DFT results

Q: What does HISS give for an ultrathin sheet of InCrS3?
A: The EA is 4.7 eV.

Task: estimate the PBEsol+SOC result for Yb substituting for Lu in zircon-type LuVO4 (I41/amd) (1 in 6) (remark: 4f moments left out).
Answer: total spin moment per cell 0.001 μB and largest local magnetic moment (spin contribution) 0.000 μB

Task: estimate the r2SCAN+D3(BJ) result for Re substituting for Sr in infinite-layer SrCuO2 (P4/mmm) (1 in 8).
Answer: substitutional energy 5.2 eV

Q: What does HSE06 hybrid DFT give for Zr3CoGe2 (Pnma) (remark: doubtful: it includes the strain energy of another functional's geometry)?
A: The formation energy per atom is -0.7 eV atom⁻¹.

Task: estimate the HSE03 result for ScRuSi (P-62m).
Answer: DOS within ~0.4 eV of EF 0.170 states/eV per atom

Task: estimate the optB88-vdW result for a (10-10) slab of Pb4Cd2Se5Te (P-3m1) (11.0 Å film).
Answer: EA 4.5 eV

Q: What does PET-OMat-S+D3(BJ) (machine-learned potential) give for PtTeSe4 (P-1)?
A: The atomic volume is 24 Å3/atom.

Task: estimate the DFT (PBEsol) result for Pt2Ge (P31m).
Answer: DOS within ~0.4 eV of EF 0.215 states/eV per atom

Q: What does r2SCAN meta-GGA give for La2AlGe2 (P4/mbm)?
A: The DOS within ~0.4 eV of EF is 0.479 states/eV per atom.

Q: What does DFT (PBEsol) give for a (110) slab of Pt3Au (P4/mmm) (3.9 Å film)?
A: The E_surf is 2.0 J/m^2.

Task: estimate the DFT-LDA result for a neutral vacant Cd site (site 3 of 3) in Cd3Zn4S4Se3 (R3m) (42-atom cell) (remark: doubtful: the moment doesn't fit the electron count, so bands are partly filled on this k-mesh).
Answer: total spin moment per cell 0.749 μB and largest local magnetic moment (spin contribution) 0.140 μB

Q: What does HSE06 hybrid DFT give for substitutional Ca on the Rb site in CsRb2MgBr5 (Immm) (1 in 8) (remark: doubtful: it includes the strain energy of another functional's geometry)?
A: The substitutional energy is 1.5 eV.